First-principles data

| Crystal | Symmetry | Case | Theory | Remark | Result | experiment |
|---|---|---|---|---|---|---|
| orthorhombic Ni5Ga6 | Immm, #71 | (001) face, film thickness 17.8 Å | GAM | - | theoretical band-gap energy 0.00 eV | - |
| rhombohedral Mg3Ni5O8 | R-3m, #166 | point defect Pd_Ni (site 1 of 3), 1 in every 10 substituted | PBEsol+DMFT | not the ground state | largest lasting magnetic moment of any d shell in the paramagnetic regime 1.899 μ_B; largest instantaneous d-electron local moment 1.924 μ_B | - |
| tetragonal ordered CdS0.25Se0.5Te0.25 | I-42m, #121 | (100) face, film thickness 9.2 Å | DFT-PBEsol | doubtful: the cell's symmetry or starting geometry may have kept it from a lower structure | ionization energy 4.74 eV | - |
| ZrAg2 | I4/mmm | - | DFT-r2SCAN | - | unit-cell edge length a 3.541 Å; lattice constant c 9.018 Å | - |
| tetragonal ordered Cs0.5Rb0.5NaS | P4mm, #99 | neutral point defect V_Na, supercell size: 48 atoms | DFT-r2SCAN | doubtful: the moment doesn't fit the electron count, so bands are partly filled on this k-mesh | total spin moment per cell 0.683 μ_B; largest atomic spin magnetic moment 0.114 μ_B | - |
| rhombohedral Rh3In3Ga | R-3m, #166 | - | DFT-PBEsol | - | bulk modulus B0 150 GPa | - |
| rhombohedral Ca2Pd6Si | R-3m, #166 | point defect Sn_Si, 1 in every 4 substituted | DFT-r2SCAN | - | DOS near EF (about ±0.4 eV) 0.228 states/eV per atom | - |
| rhombohedral KCaBr3 | R-3, #148 | neutral point defect V_Br, supercell size: 30 atoms | DFT-r2SCAN | - | theoretical largest spacing between adjacent energy levels near the Fermi level 3.717 eV; theoretical energy gap between occupied and unoccupied states 0.682 eV | - |
| tetragonal Ag4CuAuN2Te8 | P-4, #81 | - | vdW-DF3-opt1 | doubtful: the cell and its end members may not have kept one structure | ΔH_mix relative to Ag2CuNTe4 (P-421m) and Ag2AuNTe4 (P-421m) -0.494 meV atom⁻¹ | - |
| tetragonal TaRu3Ge2 | P4/mmm, #123 | (101) face, film thickness 11.4 Å | DFT-PBEsol | - | surface energy 2.22 J m-2 | - |
| Li2ThBr6 | P-31m | sheet, 1 layer | r²SCAN+D3(BJ) | - | EA 3.33 eV | - |
| tetragonal PtS | P42/m, #84 | - | CAM-B3LYP | - | theoretical largest spacing between adjacent energy levels near the Fermi level 4.036 eV; theoretical energy gap between occupied and unoccupied states 4.036 eV | PtS (P42/mmc): optical gap = 0.8 eV (298 K) |
| MgY2Rh3 | P-3m1 | (10-10) surface, 8.1 Å film | DFT-HSE06 | - | E_vac − EF 3.31 eV | - |
| trigonal In3SbTe2 | P-3m1, #164 | point defect P_Te, 1 in every 8 substituted | MS-B86bl | doubtful: it includes the strain energy of another functional's geometry | substitutional energy 0.90 eV | - |
| CaAg2GaS4 | I-42m | P substituting for S, 1 in 16 | DFT-PBEsol | - | DOS near EF (about ±0.4 eV) 0.255 states/eV per atom | - |
| monoclinic ZnN6 | C2, #5 | - | optB86b-vdW | doubtful: it includes the strain energy of another functional's geometry | formation energy 0.33 eV/atom | ZnN6 (phase not stated): formation enthalpy = 50.8 kcal/mol |